Relaxed structures from a DFT study of the aqueous half-reaction [GeF(OH)3(H2O)] + 2 e⁻ ⇌ [GeOF(OH)]²⁻ + 2 H2O

They can include metastable forms and fragments. Learned potentials proposed many of the starting structures.

A dissolved species (1 F, 1 Ge, 1 H and 2 O atoms, charge -2, singlet), relaxed in B3LYP-D4 in a continuum of water:
5
pbc="F F F"
Ge 0.369 0.149 0.788
F -1.617 0.292 0.872
O 0.498 -1.603 1.025
O 0.352 0.124 -1.181
H 0.398 1.038 -1.503

A dissolved species with 12 outer waters (1 F, 1 Ge, 25 H and 14 O atoms, charge -2, singlet), relaxed in B3LYP-D4 in a continuum of water:
41
pbc="F F F"
Ge -0.471 1.861 1.015
F -2.367 1.523 0.602
O 0.028 0.146 1.069
O -0.053 2.149 -0.875
H -0.155 3.088 -1.095
O 2.47 -0.623 0.525
H 2.296 -1.459 0.044
H 1.543 -0.304 0.788
O -0.458 -1.243 3.269
H -0.29 -0.701 2.435
H -0.786 -2.108 2.948
O -2.941 -2.55 0.342
H -3.344 -1.786 0.818
H -2.176 -2.149 -0.147
O 1.56 -2.844 -1.017
H 1.446 -3.665 -0.516
H 0.674 -2.391 -0.973
O -3.89 -0.323 1.711
H -4.803 -0.083 1.496
H -3.335 0.392 1.307
O -0.876 0.452 -2.841
H -0.625 1.122 -2.152
H -0.023 0.244 -3.283
O 2.425 1.231 -1.474
H 1.533 1.622 -1.264
H 2.546 0.543 -0.768
O -0.268 4.666 3.073
H -0.311 3.859 2.51
H -0.554 4.357 3.946
O -0.743 -1.446 -0.795
H -0.454 -0.792 -0.051
H -0.865 -0.869 -1.583
O 1.739 -0.109 -3.749
H 2.075 0.381 -2.954
H 2.036 0.412 -4.51
O -1.441 -3.747 2.271
H -2.043 -3.365 1.579
H -2.03 -4.176 2.909
O 4.325 3.194 -1.273
H 3.649 2.475 -1.354
H 4.958 3.017 -1.985
